DFT results

Task: estimate the the study of a defect (r2SCAN+rVV10, against HSE06's band edges) result for a N atom occupying an O lattice site in In₂AsO₄I [No. 2].
Answer: defect formation energy E_f (EF at midgap, most favorable chemical potentials) 2.80 eV

Q: What does r2SCAN+rVV10 give for the (201) surface of SnGe3(SeO3)8 [P21/c] (remark: perhaps lowered by a distortion)?
A: The E_surf is 1.04 J m⁻².